DFT results

crystal, symmetry, functional, formation enthalpy [eV/atom]
AcNi2, "P6/mmm, hexagonal", r2SCAN meta-GGA, -0.21